DFT results

RPBE on rescaled r2SCAN geometries predicts that cleavage through a sheet of Zr on Cu sites in the (111) plane of Cu in Fm-3m (4.52 Zr per nm² or 1 per 4 primitive cells of the plane, neutral cell, cut between atomic planes 2.06 Å apart) (remark: the same calculation in r2SCAN missed its lab check) has a change in relaxed cleavage energy per zirconium atom (energy of segregation from the crystal to the cleaved surface, negative means embrittlement) of -0.37 eV and a relative change in relaxed work of separation with respect to the pure crystal of -11.3 %.